DFT results

| Crystal | Space group | Case | Functional | Remark | Result |
|---|---|---|---|---|---|
| wurtzite AlN | - | Cr_Al, charge -1, spin 2, about C3v symmetry, nucleus: N with 4 Al at 1.87 to 1.90 Å, 4.8 Å from the atom with the most spin, mean of 6 alike | HSE06 | - | isotropic ¹⁴N hyperfine coupling a 0.41 MHz; axial ¹⁴N hyperfine coupling b (A∥ = a + 2b) 0.08 MHz; quadrupole coupling eQVzz/h of ¹⁴N -0.32 MHz; field-gradient asymmetry η 0.13; net spin on the atom (in its Voronoi cell) 0.003 electrons; net p spin on the atom (in its PAW sphere) 0.002 electrons |
| BN | F-43m | Ti on B's site, charge 0, spin 1/2, about D2d symmetry, nucleus: N with 3 B at 1.52 to 1.53 Å and 1 Ti at 1.85 Å, 1.85 Å from the atom with the most spin, mean of 4 alike | r²SCAN on HSE06 geometries | in a test radical the isotropic part was over 25% off the all-electron value | isotropic ¹⁴N hyperfine coupling a -2.76 MHz; axial ¹⁴N hyperfine coupling b (A∥ = a + 2b) 0.52 MHz |
| B1 MgO | - | nearest-neighbor N_O–N_O pair, charge +2, spin 1, about D2h symmetry, nucleus: N with 1 N at 1.30 Å and 4 Mg at 2.03 to 2.32 Å, part of the defect and with the most spin, mean of 2 alike | r²SCAN on HSE06 geometries | in a test radical the isotropic part was over 25% off the all-electron value | isotropic ¹⁴N hyperfine coupling a 19.9 MHz; axial ¹⁴N hyperfine coupling b (A∥ = a + 2b) -11.6 MHz |
| alpha-GaN | - | nearest-neighbor In_Ga–Zn_Ga pair, charge 0, spin 1/2, about Cs symmetry, nucleus: N with 3 Ga at 1.94 to 1.95 Å and 1 Zn at 2.13 Å, with the most spin | r²SCAN on HSE06 geometries | in a test radical the isotropic part was over 25% off the all-electron value | isotropic ¹⁴N hyperfine coupling a 20.5 MHz; axial ¹⁴N hyperfine coupling b (A∥ = a + 2b) 14.1 MHz |
| β-Si₃N₄ | No. 176 | nearest-neighbor C_Si–Hf_Si pair, charge +1, spin 1/2, about C1 symmetry, nucleus: N with 2 Si at 1.70 to 1.71 Å and 1 Hf at 1.99 Å, 2.67 Å from the atom with the most spin | r²SCAN on HSE06 geometries | in a test radical the isotropic part was over 25% off the all-electron value | isotropic ¹⁴N hyperfine coupling a 13.2 MHz; axial ¹⁴N hyperfine coupling b (A∥ = a + 2b) 7.07 MHz |